DFT results

A neutral vacancy on the In sublattice (4-fold site) in In6Ag3Ba2 (P31m, No. 157) (33-atom cell, from the pure elements) was studied in PET-OMat-S (machine-learned potential), where its E_form equals 1.12 eV.